Computed values

Within PBE0-D3(BJ)//ωB97X-D3(BJ), the gas-phase reaction between NbF$_5$ and SiCl$_2$ yielding the insertion product Nb(SiCl$_2$F)F$_4$ (remark: the same calculation in ωB97M-V missed its lab check on transition metals' reaction enthalpies) is found to have an enthalpy of reaction at 298 K of -126.7 kJ mol⁻¹.

Within PBE0-D3(BJ)//ωB97X-D3(BJ), the gas-phase protolysis Cu(acac)2 + HCOOH → Cu(HCOO)(acac) + Hacac (Hacac: acetylacetone (enol), acac: acetylacetonate) (remark: the same calculation in ωB97M-V missed its lab check on transition metals' reaction enthalpies) is found to have an enthalpy of reaction at 298 K of 17.8 kJ mol⁻¹.

Within ωB97M-V//PBE0-D3(BJ), the gas-phase reaction B(NEt2)3 → BH(NEt2)2 + EtN=CHMe (remark: not checked against measurements) is found to have a reaction enthalpy at 298 K of 136.0 kJ mol⁻¹, a reaction Gibbs energy, Δ$_r$G, at T = 298 K and p = 1 bar of 72 kJ mol⁻¹, a reaction Gibbs energy, Δ$_r$G, at T = 500 K and p = 1 bar of 25 kJ mol⁻¹ and a reaction Gibbs energy, Δ$_r$G, at T = 700 K and p = 1 bar of -21 kJ mol⁻¹.

Within CCSD(T)//PBE0-D3(BJ), the gas-phase reaction Al(N(CH3)2)2(MeCp) → Al(cyclo[C(CH2)CHCHCHCH])(N(CH3)2) + HN(CH3)2 (remark: not checked against measurements) is found to have a reaction enthalpy at 298 K of 224.1 kJ mol⁻¹.

Within ωB97M-V//ωB97X-D3(BJ), the gas-phase reaction SiCl(CH3)3 + Si(OOH)(OSiH3)3 → Si(CH3)3(OOSi(OSiH3)3) + HCl (second reactant: a molecular model of a hydroperoxide; surface modeled: silica) (remark: not checked against measurements) is found to have an enthalpy of reaction at 298 K of -6.4 kJ mol⁻¹, a reaction free energy ΔG at 100 °C and 1 bar of 9.6 kJ mol⁻¹, a reaction free energy ΔG at 200 °C and 1 bar of 14.5 kJ mol⁻¹, a reaction free energy ΔG at 300 °C and 1 bar of 19.5 kJ mol⁻¹ and a reaction free energy ΔG at 400 °C and 1 bar of 24.5 kJ mol⁻¹.

the gas-phase oxidative addition IrCl3 + H2 → IrH2Cl3 was studied in ωB97M-V//ωB97X-D3(BJ) (remark: this method missed its lab check on transition metals' reaction enthalpies; a species has a lower, rearranged form; strong spin-orbit coupling is left out), where its enthalpy of reaction at 298 K equals -51.6 kJ mol⁻¹, its reaction free energy ΔG at 100 °C and 1 bar equals -7.9 kJ mol⁻¹, its reaction free energy ΔG at 200 °C and 1 bar equals 4.1 kJ mol⁻¹, its reaction free energy ΔG at 300 °C and 1 bar equals 16.1 kJ mol⁻¹ and its reaction free energy ΔG at 400 °C and 1 bar equals 28.2 kJ mol⁻¹.

Within ωB97M(2)//PBE0-D3(BJ), the gas-phase reaction SiCl3(OiPr) → SiHCl3 + Me2CO (remark: not checked against measurements) is found to have a reaction enthalpy at 298 K of 165.2 kJ mol⁻¹.

Within optB88-vdW//PBE0-D3(BJ), the gas-phase reaction Al(MeCp) → Al + MeCp (remark: not checked against measurements) is found to have a reaction enthalpy at 298 K of 360.5 kJ mol⁻¹.